Crystal, Symmetry, System, Method, Remark, Formation energy E_f [eV]
ordered CuIn₀.₅Ga₀.₅O₂, P3̄m1, "neutral vacant Ga site (Va_Ga), 32-atom supercell, referenced to the pure elements", MACE-MPA-0 (machine-learned potential), -, 5.65
HgSiCSe, -, "neutral Se-on-Si antisite in a sheet, under +1.5% of biaxial strain in its plane, 36-atom cell, from the pure elements", PET-OMAD-S (machine-learned potential), -, -1.57
NbTaHfC₃, Imm2, "neutral vacant C site (Va_C) (site 2 of 3), 30-atom supercell, referenced to the pure elements", DFT (LDA), doubtful: it includes the strain energy of another functional's geometry, 0.94
Sn₂GeSSe₅, P1, "neutral Se on the Ge site (Se_Ge), 36-atom supercell, referenced to the pure elements", PET-OMAD-S+D3(BJ) (machine-learned potential), -, 0.80
WTa₇, Im3̄m, "neutral vacant W site (Va_W), 32-atom host supercell, Ta-rich regime", DFT-PBEsol, doubtful: it includes the strain energy of another functional's geometry, 3.85
ordered In₀.₄Al₀.₆P₀.₄As₀.₆, Cm, "neutral As on the In site (As_In) (next to 3 As and 1 P), 30-atom supercell, referenced to the pure elements", DFT (LDA), -, 1.57
SnSi7Ge8, Pm, "neutral Ge vacancy (site 5 of 8), 32-atom cell, from the pure elements", DFT-PBEsol, -, 2.32
Al₃Ga₂InP₆, Cm, "neutral In on the Ga site (In_Ga) (site 2 of 2), 36-atom supercell, referenced to the pure elements", DFT-PBE, doubtful: it includes the strain energy of another functional's geometry, 0.60